| Formula | Symmetry | Case | Theory | Remark | Result |
|---|---|---|---|---|---|
| Cd3Se2Te(110) surface | No. 36 | 4.3 Å slab | DFT (PBEsol) | - | ionization potential (IP) 5.81 eV |
| RbSn4P3O12 | No. 219 | - | LAK | - | ΔEf -2.19 eV/atom |
| PbCd2S3(100) surface | No. 44 | 6.3 Å slab | DFT (PBEsol) | - | ionization potential (IP) 5.15 eV |
| W2MoSi3Ge3 | No. 5 | - | HSE06 hybrid DFT | - | computed band gap 0.24 eV |
| H2CdO2 | P-3m1 | sheet, 3 layers | rev-vdW-DF2 | - | cleaving energy 0.48 J/m2 |
| GeSb2Se2Te2 | Cm | - | rVV10 | - | volume 29.9 Å³/atom |
| ZrWC2 | - | slab cut parallel to the (11-20) plane, thickness ≈ 9 Å, indices referred to the ordered cell, V substituted for the outermost W | r2SCAN meta-GGA | - | WF 3.39 eV |
| Na2TaNbO6 | No. 123 | - | HSE06@PBE | - | computed band gap 3.55 eV |
| Sn2Si3Ge5 | No. 44 | - | DFT (PBEsol) | - | ΔEf 0.05 eV/atom |
| SnBiSbTe4 | No. 160 | ultrathin sheet, 1L | DFT (PBE) | doubtful | electron affinity 4.24 eV |
| Ni6MnSe8 | No. 225 | neutral Se vacancy defect (5-fold site), 30-atom host supercell, chemical potentials taken from the elemental phases | DFT (PBEsol) | doubtful: it includes the strain energy of another functional's geometry | energy of formation 1.91 eV |
| TiNbGe2Si2 | C2 | - | DFT (PBE) | doubtful: it includes the strain energy of another functional's geometry | ΔEf -0.44 eV/atom |
| Zr2Ag | - | slab cut parallel to the (001) plane, slab thickness of about 12 Å | DFT (PBEsol) | - | density of states within about 0.2 eV of the Fermi energy 1.359 states/eV per atom |
| B1 LaTe(001) surface | - | 16.2 Å slab | PBE+SOC | - | density of states within about 0.2 eV of the Fermi energy 0.664 states/eV per atom |
| AuCuSn8 | C222 | Li substituting for Cu, 1 in 4 | DFT (PBE) | - | density of states within about 0.4 eV of the Fermi energy 0.417 states/eV per atom |
| GaAl3O6(11-20) surface | No. 148 | 7.3 Å slab | DFT (PBEsol) | - | ionization potential (IP) 7.32 eV |